Task: estimate the transition-state theory on r2SCAN+rVV10 result for the reaction C11H19O2* + H2 → Hthd + H* at a full inhibitor layer of 2,2,6,6-tetramethyl-3,5-heptanedione (enol) (bound by Hthd → C11H19O2* + ½ H2; 1.3 per nm²) on clean W(110) surface (at a gas pressure of 10 Pa, in a 1.48 nm² simulation cell) (remark: this method missed its lab check on layers' densities and losses).
Answer: Arrhenius activation energy of the reaction from the adsorbed state (250 °C) 0.48 eV, log10 of the prefactor of the reaction from the adsorbed state in s⁻¹ (250 °C) 9.8, log10 of the rate constant of the reaction from the adsorbed state in s⁻¹ (250 °C) 5.2, log10 of the reverse rate constant in s⁻¹ (250 °C) 10.5, Arrhenius activation energy of desorption of the gaseous product (250 °C) 2.86 eV and log10 of the prefactor of desorption of the gaseous product in s⁻¹ (250 °C) 20.4

Q: What does transition-state theory on r2SCAN+rVV10 give for the reaction MoO2Cl2 → MoO2Cl* + Cl* at a full inhibitor layer of (dimethylamino)trimethylsilane (bound by SiMe3(NMe2) → SiC5H14N* + ½ H2; 1.9 per nm²) on bare Cu(110) (1.08 nm² cell, gas at 10 Pa) (remark: not checked against measurements; from a constrained structure, not a true saddle; the top may be a constrained point on the way into the layer; with estimated vibrations)?
A: The Arrhenius activation energy of the reaction from the adsorbed state (400 °C) is 1.13 eV, the log10 of the prefactor of the reaction from the adsorbed state in s⁻¹ (400 °C) is 13.6, the log10 of the rate constant of the reaction from the adsorbed state in s⁻¹ (400 °C) is 5.1, the log10 of the reverse rate constant in s⁻¹ (400 °C) is 2.6 and the log10 of the forward rate per site in s⁻¹, ignoring the reverse reaction (400 °C) is 4.0.

Q: What does transition-state theory on ωB97M-V//r2SCAN+rVV10 give for the reaction O-H* + InMe3 → O-InMe2* + CH4 (InMe3 = trimethylindium) at a full inhibitor layer of aniline (bound by aniline + OH* → C6H6N* + H2O; 4.5 per nm²) on a-Al2O3 with a surface OH coverage of 7.2 per nm² (at a gas pressure of 10 Pa, in a 1.11 nm² simulation cell) (remark: not checked against measurements; one patch of a glass that a learned potential made; the slab has a lower form; with estimated vibrations)?
A: The Arrhenius activation energy of the reaction from the adsorbed state (250 °C) is 1.30 eV, the log10 of the rate constant of the reaction from the adsorbed state in s⁻¹ (250 °C) is -3.5, the log10 of the reverse rate constant in s⁻¹ (250 °C) is 1.7 and the log10 of the reaction probability per collision (250 °C) is -15.6.

Q: What does transition-state theory on r2SCAN+rVV10 give for the reaction RuCp2 → Ru(C5H5)* + C5H5* (opening one of the surface's Si-O bonds; RuCp2 = bis(cyclopentadienyl)ruthenium) on non-crystalline SiO2 with an areal fluorine density of 4.1 atoms nm⁻² (at a gas pressure of 10 Pa, in a 1.45 nm² simulation cell) (remark: this method missed its lab check on sticking probabilities; one patch of a glass that a learned potential made; the slab has a lower form)?
A: The Arrhenius activation energy of the reaction from the adsorbed state (250 °C) is 3.39 eV, the log10 of the prefactor of the reaction from the adsorbed state in s⁻¹ (250 °C) is 12.6, the log10 of the rate constant of the reaction from the adsorbed state in s⁻¹ (250 °C) is -20.1, the log10 of the reverse rate constant in s⁻¹ (250 °C) is 11.2 and the log10 of the forward rate per site in s⁻¹, ignoring the reverse reaction (250 °C) is -27.2.

Task: estimate the transition-state theory on rev-vdW-DF2//r2SCAN+rVV10 result for the reaction MoO2(acac)* + H2 → MoHO2* + Hacac on amorphous MoO3 with 4.1 OH per nm² (a model of molybdenum's native oxide), carrying the product of O-H* + MoO2(acac)2 → O-MoO2(acac)* + Hacac (at a gas pressure of 10 Pa, in a 1.46 nm² simulation cell) (remark: not checked against measurements; from a constrained structure, not a true saddle; one patch of a glass that a learned potential made; the precursor's own reaction is doubtful; with estimated vibrations).
Answer: Arrhenius activation energy of the reaction from the adsorbed state (250 °C) 1.42 eV, log10 of the rate constant of the reaction from the adsorbed state in s⁻¹ (250 °C) -2.4 and log10 of the reaction probability per collision (250 °C) -16.6

Task: estimate the transition-state theory on rev-vdW-DF2//r2SCAN+rVV10 result for the reaction Ir(acac)3 → C15H20IrO6* + H* (by C-H scission; Ir(acac)3 = tris(acetylacetonato)iridium) on clean Ru(0001) surface (at a gas pressure of 10 Pa, in a 1.57 nm² simulation cell) (remark: this method missed its lab check on sticking probabilities; crowded by its periodic images; the adsorbed molecule has a nearly broken bond).
Answer: Arrhenius activation energy of the reaction from the adsorbed state (250 °C) 1.00 eV and log10 of the rate constant of the reaction from the adsorbed state in s⁻¹ (250 °C) 3.6

Task: estimate the transition-state theory on optB88-vdW//r2SCAN+rVV10 result for the reaction Ru(C6H6)(chd·H)* + H2 → Ru(chd·H)(H2)* + C6H6 (with the co-reactant's H-H bond parted) on amorphous WO3 with 4.1 OH per nm² (a model of tungsten's native oxide), carrying the product of O-H* + Ru(C6H6)(chd) → O-Ru(C6H6)(chd·H)* (at a gas pressure of 10 Pa, in a 1.46 nm² simulation cell) (remark: not checked against measurements; a higher saddle may lie on the way; a lower path may exist; an unconfirmed saddle; one patch of a glass that a learned potential made; with estimated vibrations).
Answer: Arrhenius activation energy of the reaction from the adsorbed state (250 °C) 0.33 eV, log10 of the rate constant of the reaction from the adsorbed state in s⁻¹ (250 °C) 8.3 and log10 of the reaction probability per collision (250 °C) -3.5

Task: estimate the transition-state theory on rev-vdW-DF2//r2SCAN+rVV10 result for the reaction [C4H9S]* + MoO2Cl2 → Cl* + [C4H9S]MoO2Cl at a full inhibitor layer of butanethiol (bound by BuSH + NH2* → C4H9S* + NH3; 3.4 per nm²) on silicon (100)-(2×1) surface in which every dimer carries one NH2 group and one hydrogen atom (NH2 always on the same side of the row) (at a gas pressure of 10 Pa, in a 1.18 nm² simulation cell) (remark: not checked against measurements; an unconfirmed saddle; with estimated vibrations).
Answer: Arrhenius activation energy of the reaction from the adsorbed state (400 °C) 1.16 eV, log10 of the rate constant of the reaction from the adsorbed state in s⁻¹ (400 °C) 1.7, log10 of the reverse rate constant in s⁻¹ (400 °C) 3.0 and log10 of the reaction probability per collision (400 °C) -13.3

Q: What does transition-state theory on r2SCAN+rVV10 give for the reaction O-H* + HfCl4 → O-HfCl3* + HCl at a full inhibitor layer of (dimethylamino)trimethylsilane (bound by SiMe3(NMe2) + H* → SiC3H9* + C2H7N; 2.8 per nm²), less one molecule per cell, on hydroxylated wurtzite ZnO(0001), with 5.6 bridging OH per nm² (1.44 nm² cell, gas at 10 Pa) (remark: not checked against measurements; from a constrained structure, not a true saddle; the polar slab has an unscreened field; the products lie above the transition state; with estimated vibrations)?
A: The Arrhenius activation energy of the reaction from the adsorbed state (250 °C) is 0.88 eV, the log10 of the prefactor of the reaction from the adsorbed state in s⁻¹ (250 °C) is 13.1, the log10 of the rate constant of the reaction from the adsorbed state in s⁻¹ (250 °C) is 4.7 and the log10 of the reaction probability per collision (250 °C) is 0.0.

Task: estimate the transition-state theory on optB88-vdW//r2SCAN+rVV10 result for the reaction Ru(EtCp)(dmpd) → C14H19Ru* + H* (by C-H scission; Ru(EtCp)(dmpd) = (2,4-dimethylpentadienyl)(ethylcyclopentadienyl)ruthenium) on clean Pt(111) surface (at a gas pressure of 10 Pa, in a 1.07 nm² simulation cell) (remark: r2SCAN+rVV10 missed its lab check on sticking probabilities; a higher saddle may lie on the way; crowded by its periodic images; its electronic state is in doubt; the adsorbed molecule has a nearly broken bond).
Answer: Arrhenius activation energy of the reaction from the adsorbed state (250 °C) 0.84 eV and log10 of the rate constant of the reaction from the adsorbed state in s⁻¹ (250 °C) 5.7

Q: What does transition-state theory on r2SCAN+rVV10 give for the reaction O-H* + HfCl4 → O-HfCl3* + HCl at a full inhibitor layer of butyl(dimethylamino)dimethylsilane (bound by SiMe2(nBu)(NMe2) + H* → SiC6H15* + C2H7N; 2.5 per nm²), less one molecule per cell, on a-HfO2 with a surface OH coverage of 6.7 per nm² (at a gas pressure of 10 Pa, in a 1.19 nm² simulation cell) (remark: not checked against measurements; one patch of a glass that a learned potential made; with estimated vibrations)?
A: The Arrhenius activation energy of the reaction from the adsorbed state (250 °C) is 1.10 eV, the log10 of the rate constant of the reaction from the adsorbed state in s⁻¹ (250 °C) is 2.5, the log10 of the reverse rate constant in s⁻¹ (250 °C) is 10.8 and the log10 of the reaction probability per collision (250 °C) is -0.1.

Q: What does transition-state theory on r2SCAN+rVV10 give for the reaction MoCl5 → MoCl4* + Cl* at a full inhibitor layer of pinacolborane (bound by HBpin → BC6H12O2* + ½ H2; 2.6 per nm²) on clean Mo(110) surface (at a gas pressure of 10 Pa, in a 1.54 nm² simulation cell) (remark: not checked against measurements; each molecule is taken to wait as the bound ion; from a constrained structure, not a true saddle; the adsorbed precursor is ionized, so this holds only at about one per cell; the top may be a constrained point on the way into the layer; with estimated vibrations)?
A: The Arrhenius activation energy of the reaction from the adsorbed state (400 °C) is 1.36 eV, the log10 of the prefactor of the reaction from the adsorbed state in s⁻¹ (400 °C) is 12.4 and the log10 of the rate constant of the reaction from the adsorbed state in s⁻¹ (400 °C) is 2.2.